{"compound": "MnP-type WP", "method": "DFT (r2SCAN)", "bulk modulus [GPa]": 230}
{"compound": "Nb3Ir2", "space_group": "P4/mmm", "method": "PET-OMAD-S (machine-learned potential)", "bulk modulus [GPa]": 221}
{"compound": "Hg3BeS2Se2", "space_group": "R3m", "method": "DFT (PBEsol)", "bulk modulus [GPa]": 59}
{"compound": "CaYIr2Ga", "space_group": "Imm2", "method": "hybrid DFT (HSE06)", "bulk modulus [GPa]": 116}
{"compound": "Al6Cu3Ag", "space_group": "P3m1", "method": "DFT (r2SCAN)", "bulk modulus [GPa]": 111}
{"compound": "AlIr6Y2", "space_group": "C2/m", "method": "MACE-MPA-0 (machine-learned potential)", "bulk modulus [GPa]": 165}
{"compound": "Al4InP4As", "space_group": "I-4", "method": "MACE-MPA-0 (machine-learned potential)", "bulk modulus [GPa]": 90}
{"compound": "HfKCs2OF5", "space_group": "I4mm", "method": "DFT (r2SCAN)", "bulk modulus [GPa]": 38}
{"compound": "Sn4Ag2Pd", "space_group": "C2/m", "method": "PET-OMat-S (machine-learned potential)", "bulk modulus [GPa]": 62}
{"compound": "Nb2SrO5", "space_group": "Cmmm", "method": "DFT (r2SCAN)", "bulk modulus [GPa]": 203}
{"compound": "1T-HfS2", "space_group": "P-3m1", "experimental value": "bulk modulus = 31.9 GPa", "method": "rev-vdW-DF2", "bulk modulus [GPa]": 39}
{"compound": "CuYF6", "space_group": "R-3", "method": "DFT (r2SCAN)", "bulk modulus [GPa]": 25}
{"compound": "AuKTeSe2", "space_group": "C2/c", "method": "PET-OMat-S+D3(BJ) (machine-learned potential)", "bulk modulus [GPa]": 25}
{"compound": "GaIr4La2Si3", "space_group": "P-4m2", "method": "DFT (PBEsol)", "bulk modulus [GPa]": 175}
{"compound": "In3P2As", "space_group": "Immm", "method": "GFN1-xTB (tight binding)", "bulk modulus [GPa]": 97}
{"compound": "CaLi", "space_group": "Pm-3m", "method": "SevenNet-0 (machine-learned potential)", "bulk modulus [GPa]": 14}
{"compound": "NiSr2O3Cl", "space_group": "P4/nmm", "method": "PET-OMat-S (machine-learned potential)", "bulk modulus [GPa]": 57}
{"compound": "TiPbZnMgO6", "space_group": "R3", "method": "PET-OMat-S (machine-learned potential)", "bulk modulus [GPa]": 138}
{"compound": "TaNb3C4", "space_group": "Pm-3m", "method": "DFT-LDA", "bulk modulus [GPa]": 340}
{"compound": "Hg3GeS2Se2", "space_group": "Cmmm", "method": "DFT (PBEsol)", "bulk modulus [GPa]": 75}
{"compound": "Ta4BaO6", "space_group": "P4/mmm", "method": "DFT (r2SCAN)", "bulk modulus [GPa]": 220}
{"compound": "TlFe3Ge2", "space_group": "P6/mmm", "method": "PET-OMat-S (machine-learned potential)", "remark": "not the ground state", "bulk modulus [GPa]": 110}
{"compound": "W7Nb3", "space_group": "C2/m", "method": "PET-MAD-S 1.6 (machine-learned potential)", "bulk modulus [GPa]": 194}
{"compound": "C3H5AuClN", "space_group": "P21/m", "method": "rVV10", "bulk modulus [GPa]": 13}
{"compound": "Ni2Pt2Co3Fe3", "space_group": "Pm", "method": "EAM (force field)", "remark": "doubtful: it relaxed to a cell whose proportions differ from the given one's by over 8%", "bulk modulus [GPa]": 209}
{"compound": "Ga5Ru2Sr", "space_group": "Immm", "method": "PET-OMat-S (machine-learned potential)", "bulk modulus [GPa]": 61}
{"compound": "Rb2SiSb2", "space_group": "Ibam", "method": "hybrid DFT (HSE06)", "bulk modulus [GPa]": 16}
{"compound": "Ag2CdSiS2Se2", "space_group": "C2", "method": "PET-OMat-S (machine-learned potential)", "bulk modulus [GPa]": 50}
{"compound": "MoTa4", "space_group": "R-3m", "method": "DFT (r2SCAN)", "bulk modulus [GPa]": 216}
{"compound": "Ta2NbW2V4", "space_group": "C2/m", "method": "PET-OMAD-S (machine-learned potential)", "bulk modulus [GPa]": 191}
{"compound": "Mg3S2Se", "space_group": "R3m", "method": "DFT (PBEsol)", "bulk modulus [GPa]": 54}
{"compound": "CuPdPt2Mg4", "space_group": "R-3m", "method": "DFT (PBEsol)", "bulk modulus [GPa]": 110}